[r2SCAN+D3(BJ)-ATM] Cd3HgZnS5 (R3m): directionally averaged hole effective mass (harmonic mean) = 0.356 m_e
[HSE06] SnGe3 (R-3m): average DOS within approximately ±0.4 eV of the Fermi level = 0.043 states/eV per atom
[SevenNet-0 (machine-learned potential)] Nb4AlC2As (No. 187): average volume per atom = 14.9 Å³/atom
[r2SCAN] SrMn2F6 (C2/m), (010) surface, 8.1 Å film (remark: not the ground state): valence band maximum below the vacuum level = 4.79 eV
[r2SCAN] NbW2S4Te2 (No. 8) (remark: doubtful: it includes the strain energy of another functional's geometry): ΔEf = -0.74 eV/atom
[SevenNet-l3i5+D3(BJ) (machine-learned potential)] ferroelectric lithium tantalate: ΔEf = -2.76 eV/atom; vs experiment: formation enthalpy = -1419.2 kJ/mol, or -2.9418 eV/atom (hexagonal, 298 K)
[r2SCANh] In8P3As2Sb3 (No. 8): computed highest occupied to lowest unoccupied eigenvalue gap = 0.063 eV
[r2SCAN+SOC] ZrAu2 (No. 139): computed energy band gap = 0.00 eV